Calculated properties

Measurements on Ta (Im-3m) find a density of 16600 kg/m³ (at STP) and a = 3.298 Å (cI2).
Task: estimate the PBEsol result for Ta (space group Im-3m, #229).
Answer: density 17.02 g/cm^3, avg. NN distance r_NN 2.841 Å, cell length a 3.281 Å and mean distance between the tantalum site and the 8 closest atoms 2.841 Å